First-principles data

We ran transition-state theory on HSE06-D3(BJ)//r2SCAN+rVV10 with a CCSD(T) cluster correction on the reaction O-H* + ZnMe2 → O-ZnMe* + CH4 (first ligand exchange) on (101) face of α-cristobalite (SiO2) bearing 4.9 single silanols (≡Si–OH) per square nanometre (calculated in a cell of 1.63 square nanometers) (remark: r2SCAN+rVV10 missed its lab check on barriers) and found that its log10(k/s⁻¹) from the adsorbed state at 300 °C is 7.4 and its log10(k/s⁻¹) from the adsorbed state at 400 °C is 8.1.

When an O vacancy with added 2 H near the interface of Al-doped HfO2/SiO2 on Si(001) (0.5 Å into the amorphous SiO2 from interface 2, the first interface of SiO2 with HfO2) is calculated with r2SCAN meta-GGA (remark: one site in one model; not checked against measurements), the binding energy against dissociation into 2 free H atoms (positive = bound), with charge 0 conserved is 4.87 eV, the Eb relative to 2 isolated H atoms (Eb > 0 if bound), EF at the valence band maximum of Si is 4.87 eV, the binding energy of 2 H atoms with respect to free atoms, positive for bound, Fermi level at the middle of the Si band gap is 4.87 eV and the binding energy vs. 2 free H atoms (bound if > 0), Fermi energy at the conduction-band minimum of Si is 4.87 eV.

When cadmium interstitial migration in TaN (P-62m) is calculated with optB86b-vdW on r2SCAN geometries (remark: not checked against measurements; may not be converged with the cell's size), the highest saddle-point energy along the Cd diffusion path relative to bulk Cd is 13.74 eV.

We ran PBE0-D3(BJ)/SMD//B3LYP-D4 on water attack that cleaves the Mo–N bond of the oxidized molybdenum nitride surface model MoO2(OH)-NHMoO2OH in an aqueous medium (hydrolysis pathway, in pure water, 3 extra water molecules treated explicitly) (remark: this method missed its lab check; the metal has fewer neighbors than in many solids, so may react far more easily than its film; the metal may hold too few waters; ωB97M-V's barriers on metals are below measured ones; forms with a further bridge, which can be much lower, were left out) and found that its free energy of activation ΔG_act (25 °C, max. rise from reactants or any prior minimum) is 2.4 kJ/mol and its per-bond log10 TST rate (rate in s⁻¹) in water alone at T = 25 °C is 12.4.